Computed values

| crystal | symmetry | system | functional | remark | isotropic ¹²⁵Te hyperfine coupling a [MHz] | anisotropic ¹²⁵Te hyperfine constant b (A∥ = a + 2b) [MHz] |
|---|---|---|---|---|---|---|
| diamond cubic Si | - | Au–Te complex (Au_Si–Te_Si), charge 0, spin 1/2, about Cs symmetry, nucleus: Te with 3 Si at 2.56 to 2.57 Å and 1 Au at 2.75 Å, part of the defect, 2.75 Å from the atom with the most spin | r2SCAN on HSE06 geometries | the isotropic part lacks core polarization; in a test radical the isotropic part was over 25% off the all-electron value | 35.8 | 2.43 |
| monoclinic HfO2 | P21/c, No. 14 | Te-for-O substitution (Te_O), charge +1, spin 1/2, on the O site with 3 Hf at a mean 2.08 Å, about C1 symmetry, nucleus: Te with 2 O at 2.43 to 2.63 Å and 4 Hf at 2.58 to 2.93 Å, part of the defect and with the most spin | DD-PBE0 on HSE06 geometries | this charge is never the stable one; the isotropic part lacks core polarization | -62.4 | -736 |